Computed values

According to PBEsol+DMFT at 600 K with a fixed double counting, Zr2CoN (Cmcm) (double counting: fixed, bands: pbesol, kelvin: 600) has a magnetic ions' share of the states at the poorer edge of the gap by DMFT, taken as 0 if there is no gap or a wide band sets it of 0.00 %. According to DFT-r2SCAN, Pd8CoTiSc2 (P4/mmm) (remark: the magnetic order is undecided) has a largest atomic moment of 1.91 μB, a magnetisation of 0.12 T and a size of the spin polarisation at Fermi level of 37 %. According to r²SCAN+rVV10, Cu2GeTe3 (copper germanium telluride) (Imm2) has a density of 6.11 g/cm³, a cohesive energy of 3.40 eV/atom and a states at Fermi level of 0.156 per eV per atom. Experimentally, Cu2GeTe3 (ZnS type) has a density of 6.11 g/cm³ (X-ray). At the DFT-r2SCAN level, NbAlO3 (P63/mmc) shows a density of 5.46 g/cm³, an energy above competing phases of 107 meV/atom, a cohesive energy of 6.55 eV/atom and a states at Fermi level of 0.18 per eV per atom. According to DFT-r2SCAN, the (10-1) facet of Fe5Zn4CsS12 (P1) (remark: may be polar) has a surface energy of 0.48 J/m2. According to r²SCAN+rVV10, SrAlO(AsO4) (C2/c) has a volume of 11.9 Å³/atom. According to DFT-r2SCAN, RhCo7 (Fm-3m) has a shear modulus of 101 GPa and a Young's modulus of 261 GPa. At the DFT-r2SCAN level, GaGe3N5 (P-6) shows an energy of formation of -0.10 eV/atom.